At the GGA-PBEsol level, V substituting for Re in WReO6 in P4/mmm (1 in 4) (remark: doubtful) shows a substitution energy of -1.15 eV.